At the r2SCAN+SOC level, RhZrTi$_4$ in No. 123 shows a heat of formation of -0.29 eV/atom.

At the r2SCAN+D3(BJ) level, MgZnY4Sc2N2 in I4/mmm shows a heat of formation of -0.95 eV/atom.

At the GGA-PBEsol level, Hf$_4$AsGeN$_2$ in No. 187 shows a heat of formation of -1.30 eV/atom.

According to HSE06 hybrid DFT, HgMg$_2$N$_2$ in No. 12 has a heat of formation of -0.21 eV/atom.

At the HSE06 hybrid DFT level, In3BP3Sb in Amm2 shows a heat of formation of -0.10 eV/atom.

At the GGA-PBEsol level, Pb2HfZrO6 in P1 shows a heat of formation of -2.55 eV/atom.

At the PBEsol+D3 level, ZnLi$_2$SiS$_4$ in No. 31 shows a heat of formation of -1.10 eV/atom.

At the DFT-LDA level, PtTi$_2$S$_2$Se$_4$ in No. 156 (remark: doubtful: it includes the strain energy of another functional's geometry) shows a heat of formation of -0.92 eV/atom.

At the DFT-LDA level, GaInO$_3$ in No. 36 (remark: doubtful: it includes the strain energy of another functional's geometry) shows a heat of formation of -1.97 eV/atom.

At the SG4 level, Be2SnGeBi2As2 in C2 shows a heat of formation of 0.12 eV/atom.

According to r2SCAN meta-GGA, Sn$_4$Fe$_2$Ir$_2$CaSr in No. 21 (remark: not the ground state) has a heat of formation of -0.24 eV/atom.

According to GGA-PBEsol, Ga$_2$ZnAu$_3$ in No. 123 has a heat of formation of -0.14 eV/atom.

According to r2SCAN-L, Al5Sb3Se3 in Pmm2 has a heat of formation of -0.54 eV/atom.

According to PET-OMat-S (machine-learned potential), V$_3$TiC$_4$ in No. 25 has a heat of formation of 0.01 eV/atom.

At the TM level, Ag$_2$AuSc in No. 99 shows a heat of formation of -0.32 eV/atom.

According to r2SCAN+D4, AlBaP$_2$O$_8$ in No. 164 has a heat of formation of -2.78 eV/atom.

According to r2SCAN meta-GGA, RuScK$_2$O$_6$ in No. 38 has a heat of formation of -1.80 eV/atom.

At the GGA-PBEsol level, TiMo$_3$C$_4$ in No. 65 shows a heat of formation of -0.24 eV/atom.

At the HSE06 hybrid DFT level, Cs3Ta2NbO9 in Cmmm shows a heat of formation of -2.37 eV/atom.

At the LAK level, CuAuCa$_2$P$_2$ in No. 187 (remark: doubtful: it includes the strain energy of another functional's geometry) shows a heat of formation of -0.89 eV/atom.

At the r2SCAN+SOC level, Rb$_2$K$_2$LiF$_5$ in No. 12 shows a heat of formation of -2.84 eV/atom.

According to GGA-PBEsol, Al$_4$In$_3$P$_4$As$_3$ in No. 160 has a heat of formation of -0.35 eV/atom.

According to r2SCAN meta-GGA, Pt4Pd4ZnAg in C2/m has a heat of formation of -0.13 eV/atom.

At the MS1 level, In$_5$AlAs$_6$ in No. 162 shows a heat of formation of -0.02 eV/atom.

At the BEEF-vdW level, stannite-type copper zinc germanium sulfide shows a heat of formation of -0.50 eV/atom.

According to r2SCAN meta-GGA, SnGe2Si5 in P3m1 has a heat of formation of 0.09 eV/atom.

According to GGA-PBEsol, CuRbSe in No. 194 has a heat of formation of -0.64 eV/atom.

According to r2SCAN+SOC, CuAlBaAs$_2$ in No. 119 has a heat of formation of -0.83 eV/atom.

At the r2SCAN meta-GGA level, Co$_3$SiAl$_2$ in No. 123 shows a heat of formation of -0.54 eV/atom.

At the OFR2 level, AlHf$_2$C MAX phase shows a heat of formation of -0.79 eV/atom.

According to optB88-vdW, BiBaRb in No. 194 has a heat of formation of -0.84 eV/atom.

According to SCAN+rVV10, Sn$_2$NaAgCl$_6$ in No. 146 (remark: doubtful: it includes the strain energy of another functional's geometry) has a heat of formation of -1.21 eV/atom.